{"formula": "one Ag dopant atom occupying a lattice site in the surface plane of FM Ni(100)", "xc": "rev-vdW-DF2", "remark": "this method missed its lab check on pure metals", "substitution energy ΔE_sub (Ag source: solid Ag, Ni sink: bulk ferromagnetic Ni) [eV]": -0.18, "E_segr from a like site at 5.2 Å depth to this site (negative if exothermic) [eV]": -1.28}
{"formula": "substitutional Sn on the Ti site 4.2 Å below the Si-terminated C49-TiSi2(021) surface", "case": "a shortest, c intermediate, b longest axis", "xc": "BEEF-vdW on rescaled rev-vdW-DF2 geometries", "remark": "the same calculation in rev-vdW-DF2 missed its lab check on pure metals; the real surface would probably be partly covered by its own adatoms", "E_f(Sn_Ti) with μ_Sn from solid α-Sn and μ_Ti from solid Ti [eV]": 5.80}